First-principles data

the reactant complex of the gas-phase silylation Ni(acac)2 + SiH2Cl2 → Ni(SiHCl2)(acac) + Hacac, triplet; Hacac: acetylacetone (enol), acac: acetylacetonate by ωB97X-V => Ni-O bond length (bond that breaks during the reaction) 1.95 angstrom, Mayer bond order of the Ni–O bond broken in the reaction 0.94, H-Si bond length (bond that breaks during the reaction) 1.47 angstrom, Mayer bond order of the H–Si bond broken in the reaction 0.94, distance between the Ni and Si atoms that become bonded in the reaction 3.62 angstrom, Mayer bond order of the Ni–Si bond formed in the reaction 0.00